Computed values

a free-standing (100) film of 8 cation layers cut from tetragonal (P42/nmc) ZrO2, indexed on a 3.6 × 3.6 × 5.2 Å cell, with 5 H2O taken up on each face per 37 Å² cell
functional: r2SCAN+rVV10
remark: not checked against measurements
spacing between cation layers 1 and 2 (counted from the surface, mean of both faces): 1.696 Å
spacing between cation layers 2 and 3 (counted from the surface, mean of both faces): 1.847 Å
spacing between cation layers 3 and 4 (counted from the surface, mean of both faces): 1.760 Å
spacing between cation layers 4 and 5 (counted from the surface, mean of both faces): 1.833 Å